* TiMo2Al2, (100) film, about 10 Å thick (on the ordered crystal's own axes), with Co for the outermost Al: BEEF-vdW theoretical band gap 0.00 eV
* lanthanum(III) telluride (Fddd): PET-OMat-S+D3(BJ) (machine-learned potential) atomic volume 39.5 Å3/atom